First-principles data

r2SCAN+rVV10 gives Cu₂Sr₄NaSi₂Cl₃ in R3̄m a ΔH_f of -1.36 eV atom⁻¹.
r2SCAN+D3 predicts that the (001) surface of CsGaAl2As2Te2 in I-4m2 has an E_vac − E_VBM (semilocal DFT) of 1.14 eV and a semilocal EA of -0.27 eV.
r2SCAN+rVV10 gives Ba₄KCsO₅ in P2/m a volume of 22.8 A^3/atom.
DFT-HSE06 gives Ga24B8N31F in P1 a density of 5.44 g/cm^3.
DFT-r2SCAN predicts that K2MgAu9 in P-6m2 has a volume of 21.4 A^3/atom.
DFT-r2SCAN gives HoScSe in P4/nmm (remark: 4f levels left out) a calculated band gap of 0.00 eV.
G0W0@r2SCAN predicts that Bi2V2WMoO14 in P-1 has a calculated G0W0 band gap of 3.23 eV.
DFT-r2SCAN gives V₅B₁₂ in R3̄m a K_0 of 272 GPa.
DFT-r2SCAN gives ordered BeSe₀.₅S₀.₅ in I4̄2d a magnetic moment of 0.00 μB per atom.
DFT-HSE06 predicts that BaMg(CO3)2 in R-3c has a calculated band gap of 6.28 eV.
DFT-r2SCAN predicts that the (21-30) surface of ZrOs2 in P63/mmc has a work function φ of 4.28 eV.
r2SCAN+rVV10 predicts that YNaTe₂ in R3̄m has a density of 4.89 g/cm^3 and a signed distance to the hull of all other phases (positive above) of -110 meV atom⁻¹.